In3AlP2As2 [P3m1], -3% uniaxial strain along [1-100]
functional: CHGNet 0.3.0 (machine-learned potential)
min. optical phonon freq. at Γ (imag. as negative): 12.35 1/cm

Tl2BaSn2Te4 [C2/m, #12]
functional: HSE06
min. optical phonon freq. at Γ (imag. as negative): 17.85 1/cm

half-Heusler NbIrSn
functional: PET-OMAD-S (machine-learned potential)
min. optical phonon freq. at Γ (imag. as negative): 190.1 1/cm
lattice thermal conductivity (κ_xx + κ_yy + κ_zz)/3 at 300 K: 16.42 W/(m K)
orientation-averaged phonon thermal conductivity at 300 K for isotopically pure material: 16.73 W/(m K)

SrPdH6 [R-3m, #166]
functional: HSE06
min. optical phonon freq. at Γ (imag. as negative): 86.06 1/cm

CdRhNiTl [F-43m, #216]
functional: r2SCAN
min. optical phonon freq. at Γ (imag. as negative): 108.2 1/cm

MoSiGe [P3212]
functional: LDA
min. optical phonon freq. at Γ (imag. as negative): 154.2 1/cm

Cu2CdGeSe3Te [Cm, #8], -1% [010] uniaxial strain
functional: r2SCAN
min. optical phonon freq. at Γ (imag. as negative): 45.66 1/cm

CsGaSe2 [C2/c, #15]
functional: PBEsol
min. optical phonon freq. at Γ (imag. as negative): 24.79 1/cm
one-third of the trace of the high-frequency dielectric tensor: 4.584
long-wavelength index of refraction (isotropic average): 2.141

PdAlSb [F-43m, #216]
functional: optPBE-vdW
min. optical phonon freq. at Γ (imag. as negative): 150.0 1/cm

yttrium pyrogermanate [C2/m, #12], (001) plane strained biaxially by +2%
functional: PBEsol
remark: doubtful: two programs disagree under PBEsol
min. optical phonon freq. at Γ (imag. as negative): 18.75 1/cm

Mg2YSi2 [P4/mmm], +1.6% biaxial strain in the (001) plane
functional: PBEsol
min. optical phonon freq. at Γ (imag. as negative): 136.9 1/cm

KTlS5 [Cm]
functional: PBEsol
min. optical phonon freq. at Γ (imag. as negative): 41.80 1/cm
one-third of the trace of the high-frequency dielectric tensor: 6.014
long-wavelength index of refraction (isotropic average): 2.452

TiAgB [Cmcm, #63]
functional: HSE06
min. optical phonon freq. at Γ (imag. as negative): 140.0 1/cm

TaMnIrAl [F-43m, #216]
functional: HSE06
min. optical phonon freq. at Γ (imag. as negative): 178.8 1/cm

Ni6In2C [Fm-3m, #225]
functional: PET-OMat-S (machine-learned potential)
min. optical phonon freq. at Γ (imag. as negative): 88.63 1/cm

RbTlCuAuI4 [C2, #5], -1% [100] uniaxial strain
functional: HSE12s
min. optical phonon freq. at Γ (imag. as negative): 19.70 1/cm

1T-PdSe2 [P-3m1], -2% uniaxial strain along [0001]
functional: rev-vdW-DF2
min. optical phonon freq. at Γ (imag. as negative): 115.1 1/cm

InGa3P2Sb2 [P-4m2]
functional: HSE06
min. optical phonon freq. at Γ (imag. as negative): 53.88 1/cm

Li2GeSe3 [Imm2, #44]
functional: r2SCAN
min. optical phonon freq. at Γ (imag. as negative): 51.09 1/cm

KZn2AlS4 [I-42m]
functional: r2SCAN
min. optical phonon freq. at Γ (imag. as negative): 81.02 1/cm
one-third of the trace of the high-frequency dielectric tensor: 4.848
long-wavelength index of refraction (isotropic average): 2.202
Δn (n_e − n_o): -0.158

TiAuAl2 [P4/mmm, #123]
functional: HSE06
min. optical phonon freq. at Γ (imag. as negative): 135.9 1/cm

Zn3Se2Te [P3m1]
functional: PBEsol
min. optical phonon freq. at Γ (imag. as negative): 37.93 1/cm
lattice thermal conductivity (κ_xx + κ_yy + κ_zz)/3 at 300 K: 11.59 W/(m K)
phonon thermal conductivity perpendicular to the c-axis at 300 K: 12.08 W/(m K)
lattice contribution to the c-axis thermal conductivity at 300 K: 10.62 W/(m K)
orientation-averaged phonon thermal conductivity at 300 K for isotopically pure material: 12.08 W/(m K)

bismuth selenobromide [P63mc, #186]
functional: rev-vdW-DF2
min. optical phonon freq. at Γ (imag. as negative): 19.35 1/cm

BaCuSn3 [I4mm, #107], (100) plane strained biaxially by +0.5%
functional: PBEsol
min. optical phonon freq. at Γ (imag. as negative): 65.56 1/cm